Simulation summary

α-quartz silica, vacant O site paired with a H interstitial defect (Va_O–H_i), charge +1, C1 symmetry, local vibrational mode: the highest of 2 found about its light atoms, mainly a stretch of Si-H by DFT (r2SCAN) (remark: further local modes may be missing) -> H→D isotope shift of the defect's harmonic vibrational frequency -648.4 cm⁻¹, H/D wavenumber ratio in the harmonic approximation on deuteration of the defect 1.390, change in harmonic wavenumber when one silicon-28 atom 1.47 Å from the defect's hydrogen is replaced by silicon-30 -2.5 cm⁻¹
wurtzite gallium nitride, Ga on the N site (Ga_N), overall spin moment 2 μB when the defect charge is 0, 1 μB when it is -1 by DFT (r2SCAN) (remark: this method missed its lab check) -> acceptor ionization energy (-/0) 2.07 eV, (-/0) defect level below the bottom of the conduction band 0.29 eV
the gas-phase dissociation RuCpMe → RuMe + Cp by CCSD(T)//ωB97X-D3(BJ) (remark: not checked against measurements; some of this molecule's thresholds have a large triples correction) -> bond dissociation energy D_0 4.25 eV
surface reaction Rh(CH2CHCH2)(CH2CHCH)(a) → Rh(CH2CHCH2)(a) + CH2CHCH(a) on Si-terminated MnP-structured RhSi(011) (axes b < a < c) by r²SCAN+rVV10//rev-vdW-DF2 (remark: the same calculation in rev-vdW-DF2 missed its lab check; the saddle has no imaginary mode on a rigid slab; the barrier may be too low, as DFT didn't follow the whole path) -> energy barrier for the surface reaction from the adsorbed initial state 0.56 eV
amorphous In-Ga-Zn oxide (In:Ga:Zn = 2:1:3), O atom (bonded to 3 In; to 4 In without the defect; 3.79 Å from the defect) at interstitial H (charge -1; as a hydroxyl; nearest metals Ga at 2.4 Å, Zn at 2.5 Å, Zn at 2.5 Å, In at 2.5 Å and Zn at 2.6 Å) by HSE06 on r²SCAN geometries (remark: such values missed their lab check; a learned potential made the glass; it may ionize in a larger cell; metals trap two of the electrons, and in HSE06 such forms are almost never as stable as charge +1; includes a lasting rearrangement of the glass) -> ¹⁷O C_Q 3.94 MHz
the gas-phase dissociative ionization e⁻ + TaCl5(py) → TaCl4(py)⁺ + Cl + 2 e⁻, py: pyridine by PBE0-D3(BJ)//ωB97X-D3(BJ) (remark: not checked against measurements) -> 0 K thermochemical threshold energy 10.10 eV
gaseous AgCl(N2), name: chloro(dinitrogen)silver by ωB97X-D3(BJ) -> Hirshfeld charge of the silver atom 0.33 e, Hirshfeld charge of the chlorine atom -0.43 e, Hirshfeld charge on the dinitrogen ligand 0.11 e
reaction TaNF* + H* → TaN* + HF* on N-terminated ε-TaN(10-11) by harmonic transition-state theory on rev-vdW-DF2 (remark: this method missed its lab check on barriers; a reactant or product has no intact minimum) -> log10 of the forward rate constant in s⁻¹ at 200 °C, per site at unit coverages -26.8, log10 of the forward rate constant in s⁻¹ at 300 °C, per site at unit coverages -19.7, log10 of the forward rate constant in s⁻¹ at 400 °C, per site at unit coverages -14.7
one Li atom on a free-standing 1H-WS2 sheet with an O impurity on one S site of the upper surface, adsorption site on approach from below by r²SCAN+rVV10 (remark: this method missed its lab check) -> z (mid-plane of the sheet = 0) -3.06 Å
(Mg, Ge)-codoped w-GaN with Mg on 12.5% and Ge on 12.5% of cation sites, stress-free, Ga36Mg6Ge6N48 SQS supercell, one configuration, monodomain by DFT (LDA) (remark: the same calculation in r2SCAN+rVV10 missed its lab check) -> piezoelectric strain coefficient d33 3.4 pm/V, piezoelectric strain coefficient d31 -1.7 pm/V, piezoelectric strain coefficient d15 -3.7 pm/V, d33,f (clamped film, along c) 2.49 pm/V
In2O3 (Ia-3) with F on 2.08% of the O sites (9.5×10²⁰ cm⁻³), periodic array of neutral dopants, at the undoped r2SCAN lattice, no spin-orbit coupling by HSE06 on r²SCAN geometries (remark: not checked against measurements) -> impurity potential seen by electrons 1.21 eV from EC at a crystal momentum transfer of 0.62 Å⁻¹ (rms matrix element × V_cell) 29 eV Å³
tetragonal SnO2 (P42/mnm) doped with 5.7×10²⁰ cm⁻³ Nb (2.08% of the Sn sites), periodically repeated neutral dopants, lattice constants fixed at the undoped r2SCAN values, no SOC by LAK on r²SCAN geometries (remark: not checked against measurements; dopant states pin the Fermi level, so the carrier count is an estimate) -> dopant-induced VB edge shift (host-core reference) -0.018 eV, spectral weight retained by the valence band edge 99 %, proportion of the VBM wavefunction residing on Nb 0.0 %, shift of the conduction band minimum on doping, referenced to the host atomic cores 0.047 eV, unfolded spectral weight of the conduction band minimum 97 %, atom-projected weight of Nb at the conduction band edge EC 0.6 %
amorphous InGaZnO4 of low density (5.53 g/cm³), Ga atom (bonded to 4 O; 3.18 Å from the defect) at an O vacancy holding one H (charge -1; as H on metal; the missing O was bonded to 2 In, 1 Ga and 1 Zn; nearest metals Zn at 1.9 Å, Ga at 2.0 Å, In at 2.6 Å, In at 2.8 Å and Ga at 3.2 Å) by DFT (r2SCAN) (remark: not checked against measurements; a learned potential made the glass; metals trap two of the electrons, and in HSE06 such forms are almost never as stable as charge +1; without the cell's charged background, about 0.2 eV higher per unit of positive charge; with the core hole its sign may differ) -> initial-state chemical shift of the Ga 1s binding energy from its mean in the defect-free film 0.50 eV, defect-induced initial-state shift in the Ga 1s binding energy of the same atom 0.17 eV
elementary step Mo(NH3)Cl4* → Mo(NH2)Cl4* + H* on β-Mo2N(001) (Mo/N termination) by rev-vdW-DF2 (remark: this method missed its lab check) -> energy barrier for the surface reaction from the adsorbed initial state 1.28 eV
reaction MoOBr4(g) + e⁻ → MoBr4⁺(g) + O(g) + 2e⁻ by r²SCAN-D4//ωB97X-D3(BJ) (remark: not checked against measurements) -> 0 K thermochemical threshold energy 13.10 eV
gaseous ReOBr, name: bromooxorhenium by ωB97M-V//ωB97X-D3(BJ) -> electronic energy of the quintet relative to the triplet 0.37 eV
cubic zinc-blende GaN with 16.7% of the cations substituted by Mg and 16.7% by Si, zero external stress, random alloy modelled by one Ga32Mg8Si8N48 SQS by HSE06 on r²SCAN+rVV10 geometries (remark: not checked against measurements) -> energy relative to the wurtzite phase 2.5 meV per formula unit
Ga2O3 (space group C2/m), β-gallia-type structure, axes b < c < a, β = 104°, in hydrostatic tension by DFT (r2SCAN) -> strain energy at 0.8% mean linear strain 3.1 meV/atom, strain energy at 2% mean linear strain 19.8 meV/atom, strain energy at 3% mean linear strain 43.3 meV/atom
interstitial F at the coincidence interface of Al3Sc(111) with two sheets of graphene, 1 solute atom/0.87 nm², supercell matching 3:16 surface cells, rotation θ = 30°, ε(graphene) = 1.8%, 1.8% by rev-vdW-DF2 (remark: the same calculation in r2SCAN missed its lab check; an idealized interface, with no sites tried inside the graphene) -> free-surface minus interface segregation energy per solute atom (Rice-Wang, negative = embrittling), with the solute on the Al3Sc fracture surface -0.14 eV
amorphous Ga-Zn oxide (Ga:Zn = 1:1), O atom (neighbours Ga at 1.85 Å (which has 4 O), Ga at 1.87 Å (4 O), Zn at 2.00 Å (3 O), Zn at 2.43 Å (4 O); 3.48 Å from the defect) at an O vacancy (charge 0; the missing O was bonded to 2 Ga and 1 Zn; nearest metals Ga at 1.4 Å, Zn at 1.8 Å, Ga at 2.1 Å, Ga at 3.3 Å and Zn at 3.3 Å) by LAK ΔSCF on r²SCAN geometries (remark: not checked against measurements; a learned potential made the glass) -> O 1s core-level shift (CLS) from the mean O binding energy in the pristine film 0.22 eV
Si(001)-2x1:Cl containing one Ge atom in the subsurface position right below the reaction site, reaction SiCl2(g) + Cl* → SiCl3* (insertion in a surface bond) at a surface Si atom, slab model with a 2.36 nm² lateral cell by transition-state theory on HSE06-D3(BJ)//r²SCAN+rVV10 (remark: not checked against measurements) -> base-10 logarithm of the rate constant (s⁻¹) at 800 °C, with the adsorbed state as the initial state 10.0, base-10 logarithm of the rate constant (s⁻¹) at 1000 °C, with the adsorbed state as the initial state 10.2
hydroxyl-terminated monoclinic HfO2(-111) with 2.3 terminal and 2.3 bridged OH per nm², band of the C-C stretch of CH3 bonded to C (mixed with the skeletal bend at Zn bonded to C and two O; one mode per cell) at the reacting site after the step O-H* + ZnEt2 → O-ZnEt* + C2H6, computational cell 1.3 nm² in area by DFT (PBEsol) (remark: not checked against measurements; the product may have lower forms) -> IR band intensity per simulation cell (electric field along the surface normal) 0.0 km/mol
Si22C22O33H66 supercell representing low-k OSG (SiCOH) with one terminal methyl per Si, reaction Si-O + HBr → Si-Br + H-O of one molecule with one Si-O bond, at one 1.64 Å bond picked for a low transition state, with the attacked Si bonded to O at 1.61, O at 1.64, O at 1.64 and C at 1.84 Å, and the leaving O to 2 Si at an angle of 127° to the bond by r²SCAN+rVV10 (remark: the glass is a bond-switching model) -> calculated Γ-point band gap of the cell before the molecule is introduced 5.89 eV, calculated Eg (supercell, Γ, pre-reaction complex) 5.95 eV, calculated Γ-point band gap of the cell at the transition state 5.32 eV, calculated product-state energy gap of the cell at the Gamma point 5.94 eV
reaction Ni(tmeda)Cl* + AlH(CH3)2Cl* → NiH(tmeda)Cl* + Al(CH3)2Cl* on Al/Ni-terminated NiAl(110), tmeda: tetramethylethylenediamine by RPBE//rev-vdW-DF2 (remark: an earlier saddle may be higher; further bonds break past the saddle) -> ΔE‡ from the separately adsorbed reactants 0.35 eV
aqueous conversion of [Fe(C3H2O4)2(H2O)2]⁻ (octahedral, sextet, ligand bound by 4 carboxyl O) to [Fe(C3H2O4)2(H2O)]⁻ (trigonal bipyramidal, sextet, ligand bound by 4 carboxyl O), balanced by liquid water; ligand, in any protonation state: malonate by ωB97M-V/SMD//B3LYP-D4 with no outer waters (remark: not checked against measurements) -> standard Gibbs energy change (ΔG°, 25 °C) 19.1 kJ/mol
single Br atom on freestanding graphene with a pore formed by removing one C₆ ring and replacing the 6 edge atoms with O by r²SCAN+rVV10 (remark: barely checked against measurements) -> energy released on binding the free atom at its most stable site 0.92 eV, energy relative to ½ Br2 (at its deepest site) 0.24 eV
thermal ALD of NiSi on Ni/Si-terminated NiSi(111) from NiCp2, then SiH2Cl2, doses: 10 Pa for 2 s then 100 Pa for 10 s, with 5 s purges by a mean-field microkinetic model on optB88-vdW//rev-vdW-DF2 (worse than guessing on published processes) (remark: this model missed its lab check; the model has no sink for the precursor's carbon, so any that stays limits growth; some by-products' volatility is assumed; no growth of NiSi, with solid C favoured; that may be false, as this functional puts deposition too far uphill; not yet steady) -> net Ni loading per cycle at T = 200 °C 0.00 atoms/nm², net Si loading per cycle at T = 200 °C 0.00 atoms/nm², net Ni loading per cycle at T = 300 °C 0.00 atoms/nm², net Si loading per cycle at T = 300 °C 0.00 atoms/nm², net Ni loading per cycle at T = 400 °C 0.00 atoms/nm², net Si loading per cycle at T = 400 °C 0.00 atoms/nm²
gas-phase dissociation TiCl3(NEt2) → TiCl3 + NEt2 by PBE0-D3(BJ)//ωB97X-D3(BJ) (remark: not checked against measurements) -> bond dissociation energy D_0 3.01 eV
the reaction Mo(CH2CHCH2)3(CH2CHCH)* → Mo(CH2CHCH2)3* + CH2CHCH* on Mo(110) by harmonic transition-state theory on rev-vdW-DF2 (remark: this method missed its lab check on barriers; the barrier may be far too high, as the path may not begin at the reactant's lowest pose; only an estimate, as no saddle converged) -> log10 of the rate constant of the forward reaction in s⁻¹ at 200 °C -2.0, log10 of the rate constant of the forward reaction in s⁻¹ at 300 °C 0.9, log10 of the rate constant of the forward reaction in s⁻¹ at 400 °C 3.0, log10(k_rev/s⁻¹) at 300 °C, per site at unit coverages -3.0
(2×1)-reconstructed Si(100) surface with each dimer capped by one NH2 and one H and all NH2 on the same side of the row, band of the symmetric N-H stretch of NH2 bonded to Si (the higher in wavenumber of 2 such; one mode per cell) at the reacting site after the step N-H* + MoO2Cl2 → N-MoO2Cl* + HCl, computational cell 1.2 nm² in area by DFT (PBEsol) (remark: the product may have lower forms) -> bond length averaged over the stretching bonds 1.021 Å
gaseous IrCp(CO)(N2)⁻, doublet, in loosely held pieces, anion of: carbonyl(cyclopentadienyl)(dinitrogen)iridium by ωB97X-D3(BJ) -> zero-point vibrational energy 2.639 eV
BHCl2/Co(0001) adsorption system by rev-vdW-DF2 -> ZPE change on adsorption -0.01 eV, net Bader charge of the adsorbate -0.52 e, work function shift on adsorption at 1 adsorbate per 0.85 nm² -0.22 eV, largest harmonic frequency of the adsorbed species 1844 cm⁻¹